DFT results

Formula & Method & Result \\
\hline
Fm-3m Pt(110) on P-43m Cu3VSe4(110), fit 2 & r2SCAN+rVV10 & shortest distance across 2.44 Å; interface dipole -0.370 eV \\
tetragonal tellurium dioxide (101) with a zircon-type hafnium silicate (110) overlayer & r2SCAN+rVV10 & work of separation 0.580 J/m²; shortest distance across 2.05 Å; interface dipole 0.732 eV \\